Q: What does RPBE//r2SCAN+rVV10 give for the reaction Sn* + F* + H2(g) → SnH* + HF(g) at a top Sn atom (originally bonded to 5 O and 1 F) on fluorinated (110) surface of rutile SnO2 bearing 9.3 F atoms per nm² (surface unit cell of 1.29 nm²) (remark: not checked against measurements; a state may be metastable; sensitive to the slab's thickness)?
A: The ΔE_uptake of the ligand is 0.26 eV.

Task: estimate the RPBE//r2SCAN+rVV10 result for the reaction Al(CH3)2* + F* + Al(CH3)3(g) → Al(CH3)3* + AlF(CH3)2(g) at a top Al atom (originally bonded to 5 F) on α-AlF3(11-20) (1.39 nm² cell) (remark: not checked against measurements; a state may be metastable; includes a rearrangement of the surface).
Answer: ΔE_uptake of the ligand 0.59 eV

Task: estimate the rev-vdW-DF2//r2SCAN+rVV10 result for the reaction AlI2* + F* + HI(g) → AlI3* + HF(g) at a top Al atom (originally bonded to 3 F and 3 O) on fluorinated α-Al2O3(0001), with 10.2 F per nm² (in a rebuilt form of the surface, 1.37 nm² cell) (remark: not checked against measurements; a state may be metastable; the starting site has a lower form; the surface has many rebuilt forms, and lower ones may exist).
Answer: ΔE_uptake of the ligand 1.40 eV

Q: What does RPBE//r2SCAN+rVV10 give for the reaction Ga* + F* + Hacac(g) → Ga(acac)* + HF(g) at a top Ga atom (originally bonded to 3 F and 2 O) on F-terminated β-Ga2O3(010) (11.6 F/nm²) (surface unit cell of 1.37 nm²) (remark: not checked against measurements; the surface is metastable, as it has a lower form)?
A: The ΔE_uptake of the ligand is -0.10 eV.

Q: What does rev-vdW-DF2//r2SCAN+rVV10 give for the reaction Ga(CH3)* + F* + Al(CH3)3(g) → Ga(CH3)2* + AlF(CH3)2(g) at a top Ga atom (originally bonded to 5 F) on fivefold site on the (01-12) surface of GaF3 (surface unit cell of 2.01 nm²) (remark: not checked against measurements; a state may be metastable)?
A: The ΔE_uptake of the ligand is -0.57 eV.

Task: estimate the r2SCAN+rVV10 result for the reaction Y* + HCOOH(g) → Y(HCOO)* + H* (on O) at a top Y atom (originally bonded to 5 O) on bare bixbyite Y2O3(111) (1.94 nm² cell) (remark: not checked against measurements; a state may be metastable).
Answer: ΔE_uptake of the ligand -2.78 eV

Q: What does rev-vdW-DF2//r2SCAN+rVV10 give for the reaction Ni* + Cl* + iPrOH(g) → Ni(OiPr)* + HCl(g) at a top Ni atom (originally bonded to 5 Cl) on (10-14) NiCl2 surface (surface unit cell of 1.44 nm²) (remark: not checked against measurements)?
A: The ΔE_uptake of the ligand is 0.59 eV.

Q: What does HSE06-D3(BJ)//r2SCAN+rVV10 give for the reaction In(OCH3)* + F* + Si(CH3)3(OCH3)(g) → In(OCH3)2* + SiF(CH3)3(g) at a top In atom (originally bonded to 6 F) on InF3(01-12) (1.17 nm² cell) (remark: not checked against measurements)?
A: The ΔE_uptake of the ligand is -0.30 eV.

Q: What does r2SCAN+rVV10 give for the reaction Sr* + pyridine(g) → Sr(py)* (py = pyridine) at a top Sr atom (originally bonded to 7 F) on SrF2(111) (1.29 nm² cell) (remark: not checked against measurements)?
A: The ΔE_uptake of the ligand is -0.61 eV.

Task: estimate the HSE06-D3(BJ)//r2SCAN+rVV10 result for the reaction Hf* + NH3(g) → Hf(NH3)* at a top Hf atom (originally bonded to 6 F) on (100) HfF4 surface (surface unit cell of 1.52 nm²) (remark: not checked against measurements).
Answer: ΔE_uptake of the ligand -1.64 eV

Q: What does HSE06-D3(BJ)//r2SCAN+rVV10 give for the reaction LaI* + F* + HI(g) → LaI2* + HF(g) at a top La atom (originally bonded to 9 F) on (0001) LaF3 surface (surface unit cell of 1.33 nm²) (remark: not checked against measurements)?
A: The ΔE_uptake of the ligand is -0.43 eV.

Task: estimate the RPBE//r2SCAN+rVV10 result for the reaction Hf* + Cl* + C2H6(g) → Hf(C2H5)* + HCl(g) at a top Hf atom (originally bonded to 4 O and 3 Cl) on Cl-covered monoclinic HfO2(-111), 9.2 Cl atoms/nm² (surface unit cell of 1.31 nm²) (remark: not checked against measurements; includes the strain of a crowded layer; may include a rearrangement of the surface).
Answer: ΔE_uptake of the ligand 0.29 eV

Task: estimate the ωB97M-V//r2SCAN+rVV10 result for the reaction Sn* + PMe3(g) → Sn(PMe3)* at a top Sn atom (originally bonded to 6 F) on SnF4(001) (1.65 nm² cell) (remark: not checked against measurements; a state may be metastable).
Answer: ΔE_uptake of the ligand -2.42 eV

Task: estimate the rev-vdW-DF2//r2SCAN+rVV10 result for the reaction Mg(acnac)* + Hacnac(g) → Mg(acnac)2* + H* (on O) (acnac = 4-iminopent-2-en-2-olate) at a top Mg atom (originally bonded to 5 O) on adsorbate-free MgO(100) (surface unit cell of 1.41 nm²) (remark: not checked against measurements).
Answer: ΔE_uptake of the ligand -1.05 eV

Task: estimate the RPBE//r2SCAN+rVV10 result for the reaction Zr(Me2amd)* + H(Me2amd)(g) → Zr(Me2amd)2* + H* (on O) (Me2amd = N,N'-dimethylacetamidinate) at a top Zr atom (originally bonded to 6 O) on clean m-ZrO2(-111) (surface unit cell of 1.33 nm²) (remark: not checked against measurements; a state may be metastable).
Answer: ΔE_uptake of the ligand 1.01 eV

Task: estimate the rev-vdW-DF2//r2SCAN+rVV10 result for the reaction InBr2* + F* + SiBr4(g) → InBr3* + SiFBr3(g) at a top In atom (originally bonded to 3 O and 3 F) on fluorinated (111) surface of cubic bixbyite In2O3, 3.4 F atoms/nm² (surface unit cell of 1.78 nm²) (remark: not checked against measurements; a state may be metastable).
Answer: ΔE_uptake of the ligand -0.86 eV

Task: estimate the HSE06-D3(BJ)//r2SCAN+rVV10 result for the reaction Zn(CF3COO)* + CF3COOH(g) → Zn(CF3COO)2* + H* (on O) at a top Zn atom (originally bonded to 3 O) on ZnO(10-10) (wurtzite, P6_3mc, bare surface) (surface unit cell of 1.34 nm²) (remark: not checked against measurements; a state may be metastable).
Answer: ΔE_uptake of the ligand -1.89 eV

Task: estimate the ωB97M-V//r2SCAN+rVV10 result for the reaction Hf(acac)3* + F* + Hacac(g) → Hf(acac)4* + HF(g) at a top Hf atom (originally bonded to 6 F) on (100) HfF4 surface (surface unit cell of 1.52 nm²) (remark: not checked against measurements; a state may be metastable; crowded by its periodic images).
Answer: ΔE_uptake of the ligand 0.68 eV

Task: estimate the r2SCAN+rVV10 result for the reaction Y(acac)2* + F* + Sn(acac)2(g) → Y(acac)3* + SnF(acac)(g) at a top Y atom (originally bonded to 8 F) on (010) YF3 surface (surface unit cell of 1.66 nm²) (remark: not checked against measurements; a state may be metastable).
Answer: ΔE_uptake of the ligand 0.20 eV

Q: What does ωB97M-V//r2SCAN+rVV10 give for the reaction Zn* + F* + Al(CH3)3(g) → Zn(CH3)* + AlF(CH3)2(g) at the added Zn atom (originally bonded to 5 F) on ZnF2(110) with one added ZnF2 unit (1.65 nm² cell) (remark: not checked against measurements)?
A: The ΔE_uptake of the ligand is -0.81 eV.

Q: What does RPBE//r2SCAN+rVV10 give for the reaction Li* + F* + HBr(g) → LiBr* + HF(g) at a top Li atom (originally bonded to 5 F) on (100) LiF surface (surface unit cell of 1.18 nm²) (remark: not checked against measurements)?
A: The ΔE_uptake of the ligand is 0.48 eV.

Task: estimate the RPBE//r2SCAN+rVV10 result for the reaction Ca* + Hhfac(g) → Ca(hfac)* + H* (on O) at a top Ca atom (originally bonded to 5 O) on bare CaO(100) (1.37 nm² cell) (remark: not checked against measurements).
Answer: ΔE_uptake of the ligand -1.40 eV

Task: estimate the r2SCAN+rVV10 result for the reaction Hf(CH3)3* + F* + CH4(g) → Hf(CH3)4* + HF(g) at a top Hf atom (originally bonded to 6 F) on HfOF2 in amorphous form (surface unit cell of 1.39 nm²) (remark: not checked against measurements; one site of one small amorphous model).
Answer: ΔE_uptake of the ligand 2.61 eV

Task: estimate the RPBE//r2SCAN+rVV10 result for the reaction Si* + F* + CH4(g) → Si(CH3)* + HF(g) at a top Si atom (originally bonded to 3 O and 1 F) on amorphous SiO2 with 4.1 F/nm² (surface unit cell of 1.45 nm²) (remark: not checked against measurements; one patch of a glass that a learned potential made).
Answer: ΔE_uptake of the ligand 1.35 eV